Simulation summary

KInSTe [Cc, no. 9]
functional: MACE-MPA-0 (machine-learned potential)
bulk modulus B: 20 GPa

Sr2Pb [Fm-3m, no. 225]
functional: WC
bulk modulus B: 25 GPa

Na2LiNb3O6 [Cm, no. 8]
functional: MACE-MPA-0 (machine-learned potential)
bulk modulus B: 123 GPa

SrPdSi [P63/mmc]
functional: PET-MAD-S 1.6 (machine-learned potential)
bulk modulus B: 77 GPa

TaAs2 (tantalum diarsenide) [P-1, no. 2]
functional: r2SCAN
bulk modulus B: 144 GPa

Sc2Se3 [C2/c]
functional: PET-OMAD-S (machine-learned potential)
bulk modulus B: 50 GPa

PrTeF [P4/nmm]
functional: SevenNet-l3i5 (machine-learned potential)
bulk modulus B: 74 GPa

Ga6PAs4Sb [Pmm2, no. 25]
functional: PBEsol
bulk modulus B: 68 GPa